{"compound": "zinc indium aluminum telluride (ZnInAlTe4)", "space_group": "I-4", "method": "GAM", "computed largest Eg near the Fermi energy [eV]": 1.278, "computed energy gap between occupied and unoccupied states [eV]": 1.278}
{"compound": "thallium zirconium selenide (Tl2ZrSe3)", "space_group": "P21/m", "system": "neutral Ar_{i}, 24-atom supercell", "method": "HSE03", "computed largest Eg near the Fermi energy [eV]": 0.995, "computed energy gap between occupied and unoccupied states [eV]": 0.995}
{"compound": "ZrVO4F", "space_group": "C2/m", "system": "Nb_{V}, 1 out of 4", "method": "HSE", "computed largest Eg near the Fermi energy [eV]": 4.454, "computed energy gap between occupied and unoccupied states [eV]": 4.454}
{"compound": "Ba3SeO6", "space_group": "R-3", "system": "neutral V_{O}, 30-atom supercell", "method": "HSE", "computed largest Eg near the Fermi energy [eV]": 3.310, "computed energy gap between occupied and unoccupied states [eV]": 3.310}